Task: estimate the ΔSCF with r2SCAN result for h-BN with C substitutions at B sites (0,-1), (0,0), (2,1) and N sites (0,-1), (0,1), (1,0) under an applied strain of (+1%, +1%).
Answer: triplet above the ground state 1.16 eV